Computed values

Within r2SCAN meta-GGA, BaCaGaGe in Amm2 is found to have a Ge-site V_zz of -6.68 ×10²¹ V/m², a η of the EFG at Ge of 0.02, a Ge NQCC (absolute value) of 31.7 MHz and a maximum germanium nuclear quadrupole resonance (NQR) frequency of 5.28 MHz.

Within r2SCAN+rVV10, Ag3 As1 Se4 in I-42m is found to have an As-site V_zz of 0.35 ×10²¹ V/m², a η of the EFG at As of 0.00, an As NQCC (absolute value) of 2.65 MHz, a maximum arsenic nuclear quadrupole resonance (NQR) frequency of 1.33 MHz, a Se-site V_zz of 45.1 ×10²¹ V/m² and a η of the EFG at Se of 0.05.

Within r2SCAN meta-GGA, Fe5 Hf6 Ni1 in Immm is found to have a Ni-site V_zz of -4.65 ×10²¹ V/m², a η of the EFG at Ni of 0.05, a Ni NQCC (absolute value) of 18.2 MHz and a maximum nickel nuclear quadrupole resonance (NQR) frequency of 9.12 MHz.

Within r2SCAN meta-GGA, Al1 Nb8 in Fmmm is found to have an Al-site V_zz of 0.39 ×10²¹ V/m², a η of the EFG at Al of 0.61, an Al NQCC (absolute value) of 1.40 MHz and a maximum aluminum nuclear quadrupole resonance (NQR) frequency of 0.394 MHz.

Within r2SCAN+rVV10, Ca1 F1 Se2 Sn1 in P4/nmm is found to have a Ca-site V_zz of 1.27 ×10²¹ V/m², a η of the EFG at Ca of 0.00, a Ca NQCC (absolute value) of 1.26 MHz, a maximum calcium nuclear quadrupole resonance (NQR) frequency of 0.269 MHz, a Sn-site V_zz of -13.6 ×10²¹ V/m² and a η of the EFG at Sn of 0.00.

Hf1 Se4 Ta1 in P2/m was studied in r2SCAN+rVV10, where its Hf-site V_zz equals -10.8 ×10²¹ V/m², its η of the EFG at Hf equals 0.30, its Hf NQCC (absolute value) equals 880 MHz, its maximum hafnium nuclear quadrupole resonance (NQR) frequency equals 187 MHz, its Ta-site V_zz equals -13.9 ×10²¹ V/m² and its η of the EFG at Ta equals 0.35.

Ga1 Li3 Rb2 S4 in Ibam was studied in r2SCAN meta-GGA, where its Rb-site V_zz equals -0.81 ×10²¹ V/m², its η of the EFG at Rb equals 0.99, its Rb NQCC (absolute value) equals 2.62 MHz, its maximum rubidium nuclear quadrupole resonance (NQR) frequency equals 1.51 MHz, its Ga-site V_zz equals 1.09 ×10²¹ V/m² and its η of the EFG at Ga equals 0.25.

CmFeAsO in P4/nmm was studied in r2SCAN meta-GGA, where its Fe-site V_zz equals -2.26 ×10²¹ V/m², its η of the EFG at Fe equals 0.83, its As-site V_zz equals -2.88 ×10²¹ V/m², its η of the EFG at As equals 0.26, its As NQCC (absolute value) equals 21.7 MHz and its maximum arsenic nuclear quadrupole resonance (NQR) frequency equals 10.9 MHz.

F2 La3 Nb1 O4 Se2 in Pnma was studied in r2SCAN meta-GGA, where its Nb-site V_zz equals -13.7 ×10²¹ V/m², its η of the EFG at Nb equals 0.23, its Nb NQCC (absolute value) equals 106 MHz and its maximum niobium nuclear quadrupole resonance (NQR) frequency equals 17.6 MHz.

YZnIn6 in P4/mmm was studied in r2SCAN meta-GGA, where its Zn-site V_zz equals -2.57 ×10²¹ V/m², its η of the EFG at Zn equals 0.00, its Zn NQCC (absolute value) equals 7.60 MHz and its maximum zinc nuclear quadrupole resonance (NQR) frequency equals 2.28 MHz.

Within r2SCAN meta-GGA, Fe1 Ni2 Pd9 in P4/mmm is found to have a Fe-site V_zz of -0.70 ×10²¹ V/m², a η of the EFG at Fe of 0.00, a Ni-site V_zz of -2.26 ×10²¹ V/m², a η of the EFG at Ni of 0.00, a Ni NQCC (absolute value) of 8.87 MHz and a maximum nickel nuclear quadrupole resonance (NQR) frequency of 4.43 MHz.

As1 Ni1 O6 Ti1 in P-31c was studied in r2SCAN+U, where its Ni-site V_zz equals 3.67 ×10²¹ V/m², its η of the EFG at Ni equals 0.39, its Ni NQCC (absolute value) equals 14.4 MHz, its maximum nickel nuclear quadrupole resonance (NQR) frequency equals 7.37 MHz, its Ti-site V_zz equals 4.39 ×10²¹ V/m² and its η of the EFG at Ti equals 0.75.